Calculated properties

Calculations on a Ga atom (bonded to 4 O at 1.82 to 1.86 Å) in a-InGaO (In:Ga = 1:2) (pristine structure from quench run 7) with LAK on r²SCAN geometries (remark: such values missed their lab check; a learned potential made the glass) yield a ⁷¹Ga quadrupolar coupling constant C_Q of 12.4 MHz.
Calculations on a Ga atom (bonded to 4 O; 3.93 Å from the defect) at two interstitial H from a split H2 (charge 0; as one H on metal and a hydroxyl; the metals nearest to either H are Ga at 1.6 Å, Ga at 2.4 Å, Ga at 2.5 Å, Zn at 2.8 Å and Ga at 3.0 Å) in a-GaZnO (Ga:Zn = 5:1) with LAK on r²SCAN geometries (remark: such values missed their lab check; a learned potential made the glass) yield a ⁷¹Ga quadrupolar coupling constant C_Q of 21.8 MHz.